r2SCAN predicts that AlCuMn2 in P4mm, #99 has a mean Bader basin volume (Mn) of 13.6 Å³, a mean Bader basin volume (Cu) of 15.9 Å³ and a mean Bader basin volume (Al) of 10.7 Å³.